DFT results

r²SCAN+rVV10 and r²SCAN predicts that orthorhombic BaCaMgBi2 (Cmc21) (remark: signs depend on the cell's orientation) has a piezoelectric strain coefficient (d15) of 4.2 pC/N, a piezoelectric strain coefficient (d24) of 13.3 pC/N, a piezoelectric strain coefficient (d31) of -3.5 pC/N, a piezoelectric strain coefficient (d32) of 9.1 pC/N and a piezoelectric strain coefficient (d33) of -4.2 pC/N.